Simulation summary

- CdHgSTe (P3m1), -1% biaxial strain in the (0001) plane: vdW-DF-C09 E_strain 1.223 meV atom⁻¹, mean in-plane stress σ_∥ (positive = tensile) -0.725 GPa
- yttrium oxide (P21/m, No. 11), +1.5% biaxial strain in the (010) plane: MACE-MPA-0 (machine-learned potential) E_strain 6.171 meV atom⁻¹, mean in-plane stress σ_∥ (positive = tensile) 4.572 GPa
- PdNiSi2 (P21/m), +1.5% biaxial strain in the (001) plane: PET-OMat-S (machine-learned potential) E_strain 3.455 meV atom⁻¹, mean in-plane stress σ_∥ (positive = tensile) 2.716 GPa
- ordered AlP0.5As0.5 (R3m, No. 160), -3% uniaxial strain along [0001]: GGA-PBEsol E_strain 8.371 meV atom⁻¹, uniaxial normal stress (compression negative) -4.052 GPa